Computed values

ScGaAl2N4 [P4mm] / WC / theoretical electronic band gap: 0.7 eV
MoS<sub>4</sub>W [Pm, no. 6], (001) biaxial strain, ε = +1.2% / DFT (PBEsol) / mean density of states in a window of roughly ±0.4 eV centred on E<sub>F</sub>: 0.319 states/eV per atom
BaO<sub>6</sub>PbZr<sub>2</sub> [Pmm2, no. 25] / vdW-DF (remark: doubtful) / directionally averaged hole effective mass (harmonic mean): 1.711 m0
CdCrSe<sub>2</sub> [R3m, no. 160] / PET-OMat-S (machine-learned potential) / cell volume per atom: 27 Å3/atom
As<sub>2</sub>BaCa<sub>2</sub> [P-3m1, no. 164] / GW (G0W0@PBE) / theoretical electronic band gap: 2.2 eV
AlB3N4 [Imm2], at 1.5 GPa / PBE+D3(BJ) / lattice parameter a: 2.634 Å / b: 12.22 Å / cell parameter along the c axis: 4.706 Å / theoretical density: 2.530 g/cm³ / mean nearest-neighbour distance: 1.498 Å / distance from aluminum to the closest atom in its first coordination shell: 1.662 Å
As<sub>2</sub>CdGa<sub>2</sub> [Cmmm, no. 65] / DFT (PBE) (remark: doubtful: it includes the strain energy of another functional's geometry) / E<sub>f</sub>: 0.2 eV atom⁻¹
GeO<sub>8</sub>Ti<sub>3</sub> [Cm, no. 8], (100) biaxial strain, ε = +3% / PET-OMat-S+D3(BJ) (machine-learned potential) / cell volume per atom: 12 Å3/atom
TaZr2Si3C6 [P3m1] / PET-MAD-S 1.6 (machine-learned potential) / E<sub>f</sub>: -0.2 eV atom⁻¹
N<sub>2</sub>TiZr<sub>3</sub> [Imma, no. 74], Ima2 ordered phase / DFT-LDA / E<sub>f</sub>: -1.7 eV atom⁻¹
KLiNb2O6 [R32] / MACE-MPA-0 (machine-learned potential) / cell volume per atom: 13 Å3/atom
NbO<sub>6</sub>SbSr<sub>2</sub> [Pmm2, no. 25] / DFT (PBE) / cell volume per atom: 17 Å3/atom